Computed values

crystal  symmetry  case  functional  result
Cl2Li2N2NbTa  P-6m2  -  PBE+D3(BJ)  DOS within ~0.4 eV of E_F 0.425 states/eV per atom
MoO6W  P2_1  ε_biax = +1% in the (001) plane  GGA-PBEsol  longest O bond length in the first coordination shell 2.069 angstrom; (001) out-of-plane strain -0.239 %
C4NbVW2  Pmm2  at 5 GPa  GGA-PBEsol  volume 10.1 Å3/atom
GaLu2O6Sc  P-6m2  -  MACE-MPA-0+D3(BJ) (machine-learned potential)  elastic modulus C44 98.24 GPa; Poisson's ratio ν_H in the Hill approximation 0.304; speed of sound (longitudinal, polycrystalline) 5.960 km/s; transverse wave speed c_T in a polycrystalline solid 3.165 km/s; Debye temperature from elastic constants 454.4 K